{"compound": "Cu12Al3Si", "space_group": "P4/mmm", "method": "r2SCAN", "Im ε_inter at ħω = 3 eV": 11, "Im ε_inter at ħω = 5 eV": 7.0}
{"compound": "CoFe3Cr2(PO4)6", "space_group": "R3", "method": "r²SCAN+U", "Pugh ratio (K/G)": 2.59, "longitudinal sound velocity [km/s]": 8.20, "shear-wave speed c_s [km/s]": 4.14, "average sound velocity [km/s]": 4.64, "Debye temperature [K]": 609, "minimum lattice thermal conductivity [W m⁻¹ K⁻¹]": 1.8}
{"compound": "YIr3Cu2", "space_group": "P6/mmm", "method": "r2SCAN", "volume [Å³/atom]": 16}
{"compound": "YMnAl11", "space_group": "C2/m", "method": "r2SCAN", "yttrium 4d occupation number per atom": 2.2, "E_F-referenced center of mass of the occupied Y 4d partial DOS [eV]": -2.57, "manganese 3d occupation number per atom": 6.0, "E_F-referenced center of mass of the occupied Mn 3d partial DOS [eV]": -2.29, "aluminum 3p occupation number per atom": 2.1, "E_F-referenced center of mass of the occupied Al 3p partial DOS [eV]": -4.28}
{"compound": "In8GaSn2", "space_group": "Immm", "method": "r2SCAN", "shortest In–Ga bond length [Å]": 3.12, "shortest In–Sn bond length [Å]": 3.13}
{"compound": "ordered Pd3Ga0.5Al0.5", "space_group": "Cmmm", "method": "r2SCAN", "plasma frequency [eV]": 4.49, "root-mean-square Fermi velocity [×10⁵ m/s]": 5.30, "product of electrical resistivity ρ and carrier mean free path λ [×10⁻¹⁶ Ω m²]": 13.8, "min. plasma freq. [eV]": 4.24, "largest principal value of ω_p [eV]": 4.65, "ρλ product along the best axis [×10⁻¹⁶ Ω m²]": 12.3}
{"compound": "Tl2CdSiS4", "space_group": "I-42m", "method": "r²SCAN+rVV10", "shortest Si–S bond length [Å]": 2.15, "shortest Cd–S bond length [Å]": 2.57, "shortest Tl–S bond length [Å]": 3.20}
{"compound": "C12H14CuF3O2", "space_group": "P-1", "method": "r²SCAN + SOC", "valence-band spin-splitting energy [meV]": 0.00, "valence-band spin-splitting constant [eV Å]": 0.00, "conduction band spin-splitting energy [meV]": 0.00, "spin-splitting coefficient α_CB [eV Å]": 0.00}